DFT results

a lone Br atom on free-standing graphene missing two adjacent carbon atoms (where it lands) was studied in r2SCAN+rVV10, where its highest harmonic wavenumber of the guest with the sheet frozen equals 148 cm⁻¹. Within r2SCAN+rVV10, one S atom on free-standing graphene with a V6 pore whose 6 edge carbons are each capped by one F (at the transition state for passing through) is found to have a highest harmonic wavenumber of the guest with the sheet frozen of 457 cm⁻¹, a 2nd highest harmonic normal-mode frequency of the guest with all host atoms fixed of 248 cm⁻¹ and a harmonic frequency of the adsorbate's 3rd highest mode (substrate held fixed) of 101 cm⁻¹. Within r2SCAN+rVV10, C/graphene (one C atom, pristine free-standing sheet) (where it lands) is found to have a highest harmonic wavenumber of the guest with the sheet frozen of 740 cm⁻¹, a 2nd highest harmonic normal-mode frequency of the guest with all host atoms fixed of 474 cm⁻¹ and a harmonic frequency of the adsorbate's 3rd highest mode (substrate held fixed) of 306 cm⁻¹. one He atom on free-standing monolayer 1H-MoS2 with a vacancy of one Mo and three of its S neighbours (cut from the upper face) (at the transition state for passing through) was studied in r2SCAN+rVV10 (remark: the defect has reconstructed, with an atom moved to another site), where its highest harmonic wavenumber of the guest with the sheet frozen equals 756 cm⁻¹, its 2nd highest harmonic normal-mode frequency of the guest with all host atoms fixed equals 538 cm⁻¹ and its frozen-sheet imaginary wave number ν̃‡ along the reaction coordinate equals 322 cm⁻¹. Within r2SCAN+rVV10, a single helium atom on a suspended single-layer 1H-MoTe₂ membrane with one tellurium atom missing from its upper side (at the transition state for passing through) is found to have a highest harmonic wavenumber of the guest with the sheet frozen of 677 cm⁻¹, a 2nd highest harmonic normal-mode frequency of the guest with all host atoms fixed of 605 cm⁻¹ and a frozen-sheet imaginary wave number ν̃‡ along the reaction coordinate of 397 cm⁻¹. a single Br atom on free-standing monolayer 1H-MoS₂ with O substituting one S in the top layer (at the transition state for passing through) was studied in r2SCAN+rVV10 (remark: bonds of the sheet break open; new bonds form within the sheet), where its highest harmonic wavenumber of the guest with the sheet frozen equals 289 cm⁻¹, its 2nd highest harmonic normal-mode frequency of the guest with all host atoms fixed equals 178 cm⁻¹ and its harmonic frequency of the adsorbate's 3rd highest mode (substrate held fixed) equals 110 cm⁻¹.